compound, system, theory, remark, thermochemical threshold energy at 0 K [eV]
gas-phase dissociative ionization e⁻ + ZnF(acac) → ZnF + acac⁺ (rearranged) + 2 e⁻, acac: acetylacetonato, ωB97M-V//ωB97X-D3(BJ), not checked against measurements, 12.35